Simulation summary

formula & symmetry & case & method & defect formation energy [eV] \\
\hline
LaY3Pd12 & P4/mmm & neutral palladium vacancy defect (Vac_{Pd}) (site 3 of 5), 32-atom supercell, elemental reference states & r2SCAN & 1.7 \\
Cd6ZnS4Se3 & R3m & neutral cadmium vacancy defect (Vac_{Cd}) (site 4 of 6), 42-atom supercell, elemental reference states & PBEsol & 3.9 \\